First-principles data

1. gas-phase dissociation YEt2(OH) → YEt2 + OH: r²SCAN-D4//ωB97X-D3(BJ) (remark: not checked against measurements) bond dissociation energy at 0 K 5.38 eV
2. gaseous InCpMe2, name: (cyclopentadienyl)dimethylindium: binary-encounter-Bethe (BEB) theory on G0W0 levels//ωB97X-D3(BJ) (remark: this method missed its lab check) peak total electron-impact ionization cross section 23.9 Å²